First-principles data

Crystal  Space group  Theory  Density [g/cm³]  States at Fermi level [per eV per atom]
Ac1 I1 Si1  #164  optB86b-vdW  6.46  0.385